Simulation summary

At the DD-PBE0 on HSE06 geometries level, a vacant O site in cubic yttrium(III) oxide (charge -1, spin 1/2, about C1 symmetry, nucleus: Y with 5 O at 2.28 to 2.30 Å, 4.0 Å from the atom with the most spin) (remark: hardly checked against measurements for such a metal; the orbital term is left out, and may be large; the isotropic part lacks core polarization) shows an A_iso(⁸⁹Y) of -50.8 MHz and a ⁸⁹Y uniaxial hyperfine constant (A∥ − a_iso)/2 of -2.57 MHz.

According to hybrid DFT (HSE06), Y at the Ti position in anatase (titania) (charge +1, spin 1, about D2d symmetry, nucleus: Y with 6 O at 2.14 to 2.33 Å, part of the defect, 2.33 Å from the atom with the most spin) (remark: a lower, rearranged state exists; the isotropic part lacks core polarization) has an A_iso(⁸⁹Y) of 5.09 MHz and a ⁸⁹Y uniaxial hyperfine constant (A∥ − a_iso)/2 of 0.34 MHz.

At the DD-PBE0 on HSE06 geometries level, a substitutional Y impurity in diamond cubic silicon [Fd-3m] (charge 0, spin 1/2, about C1 symmetry, nucleus: Y with 6 Si at 2.70 to 3.31 Å, part of the defect, 2.8 Å from the atom with the most spin) (remark: sensitive to the k-mesh; the isotropic part lacks core polarization) shows an A_iso(⁸⁹Y) of -1.93 MHz and a ⁸⁹Y uniaxial hyperfine constant (A∥ − a_iso)/2 of -5.62 MHz.